## wurtzite GaN (P63mc), Be on Ga's site next to S on N's site
DFT-HSE06 results
binding energy for Be_{Ga}[-] + S_{N}[+] ⇌ (Be_{Ga}-S_{N})[0] (isolated defects minus complex): 1.21 eV

## anatase (TiO2), magnesium–nitrogen complex (Mg_{Ti}–N_{O})
DFT-HSE06 results
remark: Mg_Ti–N_O(+5) has rearranged away from the named sites; Mg_Ti–N_O(+5) may not be converged; the host may rearrange around Mg_Ti(+2); the host may rearrange around N_O(+7); N_O(+7) may not be converged
binding energy for Fermi level at the host's own trapped hole's level (isolated defects minus complex): 1.13 eV

## beta-Ga2O3, beryllium–vacancy complex (Be_{Ga}–V_{Ga})
DFT-HSE06 results
remark: Be_Ga–v_Ga(-4) may not be converged; Be_Ga–v_Ga can rearrange into a lower defect; v_Ga can rearrange into a lower defect
binding energy for Fermi level at the conduction band minimum (isolated defects minus complex): -0.86 eV

## monoclinic ZrO2 (P21/c), hafnium–yttrium complex (Hf_{Zr}–Y_{Zr})
DFT-HSE06 results
remark: the host may rearrange around Y_Zr(+1)
binding energy for Fermi level at the host's own trapped hole's level (isolated defects minus complex): 0.01 eV